* TiAl (P4/mmm), free-standing 3.01 nm thick (111) film, indices of the four-atom cell, 13 atomic layers, 300 K, current along [11-2]: PBEsol on rescaled r2SCAN geometries (remark: not checked against measurements; functionals differ widely on its moments) width-normalised ballistic conductance for a chemical potential shift of -0.2 eV 21.0 G₀/nm, width-normalised ballistic conductance for a chemical potential shift of -0.1 eV 19.8 G₀/nm, width-normalised ballistic conductance for a chemical potential shift of +0.1 eV 19.8 G₀/nm, width-normalised ballistic conductance for a chemical potential shift of +0.2 eV 20.2 G₀/nm
* Mo3Si (Pm-3n), free-standing 0.92 nm thick (100) film, 7 atomic layers, both faces Mo/Si-terminated, 300 K, current along the less conductive in-plane <100> axis: r²SCAN (remark: not checked against measurements) width-normalised ballistic conductance for a chemical potential shift of -0.2 eV 7.53 G₀/nm, width-normalised ballistic conductance for a chemical potential shift of -0.1 eV 8.19 G₀/nm, width-normalised ballistic conductance for a chemical potential shift of +0.1 eV 8.73 G₀/nm, width-normalised ballistic conductance for a chemical potential shift of +0.2 eV 8.34 G₀/nm
* OsSi (osmium monosilicide) (Pm-3m), suspended (110)-oriented film, 0.42 nm in thickness,, 2-layer slab at 300 K, current in the [1-10] direction: RPBE on rescaled r2SCAN geometries (remark: not checked against measurements) ballistic electrical conductance per unit transverse length 6.89 G₀/nm, ballistic conductance normalised to cross-sectional area 1.27 ×10¹⁵ S/m², ratio of ballistic conductance per cross-sectional area to that of the bulk 2.64, conductivity normalised by its bulk value at the same constant τ 1.19
* IrSi (iridium monosilicide) (Pnma), suspended (101)-oriented film, 1.66 nm in thickness,, 24-atomic-layer slab, both surfaces Ir-terminated, unrelaxed spacing of 0.21 Å to the subsurface Si layer, T = 300 K, transport along [10-1]: PBEsol + non-self-consistent spin-orbit coupling on rescaled r2SCAN geometries (remark: not checked against measurements; functionals differ widely on its moments) ballistic electrical conductance per unit transverse length 5.74 G₀/nm, ballistic conductance normalised to cross-sectional area 0.268 ×10¹⁵ S/m², ratio of ballistic conductance per cross-sectional area to that of the bulk 1.02, conductivity normalised by its bulk value at the same constant τ 0.796
* MoP (molybdenum phosphide) (P-6m2), suspended (11-20)-oriented film, 1.13 nm in thickness,, 7 layers of atoms, upper face decorated with ordered nitrogen adatoms (5.6 nm⁻²), J ∥ [0001], T = 300 K: RPBE on rescaled r2SCAN geometries (remark: not checked against measurements; functionals differ widely on its moments) width-normalised ballistic conductance for a chemical potential shift of -0.2 eV 5.89 G₀/nm, width-normalised ballistic conductance for a chemical potential shift of -0.1 eV 7.06 G₀/nm, width-normalised ballistic conductance for a chemical potential shift of +0.1 eV 6.28 G₀/nm, width-normalised ballistic conductance for a chemical potential shift of +0.2 eV 5.96 G₀/nm
* Pt (platinum) (Fm-3m), suspended (111)-oriented film, 1.13 nm in thickness,, 5 layers of atoms, upper face decorated with ordered nitrogen adatoms (7.5 nm⁻²), J ∥ [10-1], T = 300 K: r2SCAN on rescaled PBEsol geometries (remark: not checked against measurements) ballistic electrical conductance per unit transverse length 17.6 G₀/nm, ballistic conductance normalised to cross-sectional area 1.20 ×10¹⁵ S/m², ratio of ballistic conductance per cross-sectional area to that of the bulk 0.588, conductivity normalised by its bulk value at the same constant τ 0.382, ballistic conductance normalised by that of the bare film for the same transport direction 0.647
* ZrSi2 (zirconium disilicide) (Cmcm), suspended (010)-oriented film, 0.99 nm in thickness,, 6-atomic-layer slab, both surfaces Si-terminated, unrelaxed spacing of 2.14 Å to the subsurface Zr layer, T = 300 K, transport along [001]: r²SCAN (remark: not checked against measurements) ballistic electrical conductance per unit transverse length 10.6 G₀/nm, ballistic conductance normalised to cross-sectional area 0.826 ×10¹⁵ S/m², ratio of ballistic conductance per cross-sectional area to that of the bulk 2.21, conductivity normalised by its bulk value at the same constant τ 1.50
* W2N (ditungsten nitride) (I41/amd), suspended (001)-oriented film, 0.39 nm in thickness,, thickness 6 atomic layers, W-terminated on both sides and cleaved 0.14 Å above the next N plane, T = 300 K, transport along the less conducting of the in-plane <100> axes: r²SCAN (remark: not checked against measurements) ballistic electrical conductance per unit transverse length 1.98 G₀/nm, ballistic conductance normalised to cross-sectional area 0.390 ×10¹⁵ S/m², ratio of ballistic conductance per cross-sectional area to that of the bulk 0.443, conductivity normalised by its bulk value at the same constant τ 0.267
* TaAs (tantalum arsenide) (I41md), suspended (001)-oriented film, 1.17 nm in thickness,, 8 atomic layers thick, inequivalent surfaces, Ta-terminated top covered by an ordered oxygen overlayer at 8.4 atoms nm⁻², T = 300 K, current ∥ the more conductive in-plane ⟨100⟩ axis: PBEsol + non-self-consistent spin-orbit coupling on rescaled r2SCAN geometries (remark: not checked against measurements) width-normalised ballistic conductance for a chemical potential shift of -0.2 eV 6.35 G₀/nm, width-normalised ballistic conductance for a chemical potential shift of -0.1 eV 5.84 G₀/nm, width-normalised ballistic conductance for a chemical potential shift of +0.1 eV 4.06 G₀/nm, width-normalised ballistic conductance for a chemical potential shift of +0.2 eV 3.93 G₀/nm
* Re (rhenium) (P63/mmc), suspended (10-11)-oriented film, 0.42 nm in thickness,, 4-atomic-layer slab, Re termination on both sides, each cut 0.35 Å above the adjacent layer, 300 K, current ∥ [11-2-3]: r²SCAN (remark: not checked against measurements) width-normalised ballistic conductance for a chemical potential shift of -0.2 eV 7.14 G₀/nm, width-normalised ballistic conductance for a chemical potential shift of -0.1 eV 6.75 G₀/nm, width-normalised ballistic conductance for a chemical potential shift of +0.1 eV 4.31 G₀/nm, width-normalised ballistic conductance for a chemical potential shift of +0.2 eV 5.99 G₀/nm
* AlOs (Pm-3m), suspended (110)-oriented film, 0.21 nm in thickness,, 1 atom thick, at 300 K, current in the [1-10] direction: r²SCAN (remark: not checked against measurements; the relaxation wasn't fully converged; magnetic here, unlike the bulk, perhaps spuriously) width-normalised ballistic conductance for a chemical potential shift of -0.2 eV 4.74 G₀/nm, width-normalised ballistic conductance for a chemical potential shift of -0.1 eV 4.40 G₀/nm, width-normalised ballistic conductance for a chemical potential shift of +0.1 eV 4.16 G₀/nm, width-normalised ballistic conductance for a chemical potential shift of +0.2 eV 4.18 G₀/nm
* Os2Al3 (I4/mmm), free-standing 2.2 nm thick (110) film, 10 atomic layers, 300 K, current along [1-1-1]: PBEsol + non-self-consistent spin-orbit coupling on rescaled r2SCAN geometries (remark: not checked against measurements) width-normalised ballistic conductance for a chemical potential shift of -0.2 eV 9.61 G₀/nm, width-normalised ballistic conductance for a chemical potential shift of -0.1 eV 8.24 G₀/nm, width-normalised ballistic conductance for a chemical potential shift of +0.1 eV 5.87 G₀/nm, width-normalised ballistic conductance for a chemical potential shift of +0.2 eV 4.76 G₀/nm